Simulation summary

P on Si's site next to a vacancy of C in 3C-SiC (space group F-43m) (3C polytype, charge +2, spin 1/2, about C3v symmetry, nucleus: Si with 4 C at 1.87 to 1.91 Å, 3.03 Å from the atom with the most spin, mean of 3 alike) was studied in PBEsol on HSE06 geometries (remark: the isotropic part lacks core polarization), where its ²⁹Si Fermi contact term equals -19.4 MHz and its axial spin-dipolar term b of the ²⁹Si A-tensor (A∥ = a_iso + 2b) equals -3.15 MHz.

C_N-Si_N in β-silicon nitride (charge +1, spin 1/2, on the N site with 3 Si at a mean 1.73 Å and the N site with 3 Si at a mean 1.73 Å, about C1 symmetry, nucleus: Si with 3 N at 1.69 to 1.70 Å and 1 Si at 2.32 Å, 2.32 Å from the atom with the most spin) was studied in r2SCAN on HSE06 geometries (remark: this charge is never the stable one; the isotropic part lacks core polarization), where its ²⁹Si Fermi contact term equals -103 MHz and its axial spin-dipolar term b of the ²⁹Si A-tensor (A∥ = a_iso + 2b) equals -20.8 MHz.